Simulation summary

Formula	System	Functional	Electron binding energy of occupied level 1, numbered downward from the highest with degenerate levels taken together [eV]	Electron binding energy of occupied level 2, numbered downward from the highest with degenerate levels taken together [eV]	Electron binding energy of occupied level 3, numbered downward from the highest with degenerate levels taken together [eV]	Electron binding energy of occupied level 4, numbered downward from the highest with degenerate levels taken together [eV]	Electron binding energy of occupied level 5, numbered downward from the highest with degenerate levels taken together [eV]	Electron binding energy of occupied level 6, numbered downward from the highest with degenerate levels taken together [eV]
gaseous SiI2	name: diiodosilylene	G0W0@ωB97X-D3(BJ)//ωB97X-D3(BJ)	9.1	9.5	10.0	10.9	11.2	11.9